gas-phase ion-pair formation e⁻ + BMe2(acac) → BMe2⁺ + acac⁻ + e⁻, acac: acetylacetonato / B2GP-PLYP-D3(BJ)//ωB97X-D3(BJ) (remark: not checked against measurements) / minimum energy thermochemically required for the reaction at 0 K: 8.83 eV
gas-phase ion-pair formation e⁻ + MnCp(CO)2(N2) → MnCp(CO)2⁻ + N2⁺ + e⁻ / PBE0-D3(BJ)//ωB97X-D3(BJ) (remark: not checked against measurements; the double hybrid and the other functionals disagree) / minimum energy thermochemically required for the reaction at 0 K: 15.30 eV
gas-phase ion-pair formation e⁻ + Sn(tBu)(NMe2) → Sn(tBu)⁻ + NMe2⁺ (rearranged) + e⁻ / r2SCAN-D4//ωB97X-D3(BJ) (remark: not checked against measurements) / minimum energy thermochemically required for the reaction at 0 K: 7.26 eV
gas-phase ion-pair formation e⁻ + AsMe2(OSiMe3) → AsMe(OSiMe3)⁺ + CH3⁻ + e⁻ / B2GP-PLYP-D3(BJ)//ωB97X-D3(BJ) (remark: not checked against measurements) / minimum energy thermochemically required for the reaction at 0 K: 9.77 eV
gas-phase dissociative ionization e⁻ + Co(vtms)(CO)(NO) → Co(vtms)(NO)⁺ + CO + 2 e⁻, vtms: vinyltrimethylsilane / r2SCAN-D4//ωB97X-D3(BJ) (remark: not checked against measurements; a ground state's spin is unsure) / minimum energy thermochemically required for the reaction at 0 K: 8.46 eV
the gas-phase dissociative electron attachment e⁻ + Se(NHMe)(NEtMe) → Se(NEtMe)⁻ + NHMe / B2GP-PLYP-D3(BJ)//ωB97X-D3(BJ) (remark: not checked against measurements) / minimum energy thermochemically required for the reaction at 0 K: 0.56 eV
gas-phase DEA to Nb(iPr)Cl4 giving NbCl4⁻ + the isopropyl radical / B2GP-PLYP-D3(BJ)//ωB97X-D3(BJ) (remark: not checked against measurements) / minimum energy thermochemically required for the reaction at 0 K: -0.93 eV
gas-phase ion-pair formation e⁻ + MgCp(NHtBu) → MgCp⁻ + NHtBu⁺ (rearranged) + e⁻ / PBE0-D3(BJ)//ωB97X-D3(BJ) (remark: not checked against measurements) / minimum energy thermochemically required for the reaction at 0 K: 7.15 eV
gas-phase dissociative ionization e⁻ + YCl3(SMe2) → YCl2(SMe2) + Cl⁺ + 2 e⁻ / CCSD(T)//ωB97X-D3(BJ) (remark: not checked against measurements) / minimum energy thermochemically required for the reaction at 0 K: 18.64 eV
the gas-phase dissociative electron attachment e⁻ + P(NH2)(NHtBu)2 → P(NHtBu)2⁻ + NH2 / B2GP-PLYP-D3(BJ)//ωB97X-D3(BJ) (remark: not checked against measurements) / minimum energy thermochemically required for the reaction at 0 K: 2.79 eV
gas-phase dissociative ionization e⁻ + SeCl(NHtBu) → Se(NHtBu) + Cl⁺ + 2 e⁻ / r2SCAN-D4//ωB97X-D3(BJ) (remark: not checked against measurements) / minimum energy thermochemically required for the reaction at 0 K: 15.61 eV
gas-phase dissociative ionization e⁻ + SiBr(NMe2)3 → SiBr(NMe2)2 + NMe2⁺ (rearranged) + 2 e⁻ / B2GP-PLYP-D3(BJ)//ωB97X-D3(BJ) (remark: not checked against measurements) / minimum energy thermochemically required for the reaction at 0 K: 9.88 eV
gas-phase dissociative ionization e⁻ + VCpF → VCp⁺ + F + 2 e⁻ / r2SCAN-D4//ωB97X-D3(BJ) (remark: not checked against measurements) / minimum energy thermochemically required for the reaction at 0 K: 12.37 eV
gas-phase dissociative electron attachment e⁻ + Rh(CO)(PMe3) → Rh(CO)⁻ + PMe3 / CCSD(T)//ωB97X-D3(BJ) (remark: not checked against measurements) / minimum energy thermochemically required for the reaction at 0 K: 0.44 eV
the gas-phase dissociative ionization e⁻ + SbCl3(thf) → SbCl2(thf)⁺ + Cl + 2 e⁻, thf: tetrahydrofuran / PBE0-D3(BJ)//ωB97X-D3(BJ) (remark: not checked against measurements) / minimum energy thermochemically required for the reaction at 0 K: 9.84 eV
gas-phase ion-pair formation e⁻ + Ru(CO)4(NCMe) → Ru(CO)3(NCMe)⁻ (rearranged) + CO⁺ + e⁻, NCMe: acetonitrile / PBE0-D3(BJ)//ωB97X-D3(BJ) (remark: not checked against measurements) / minimum energy thermochemically required for the reaction at 0 K: 14.08 eV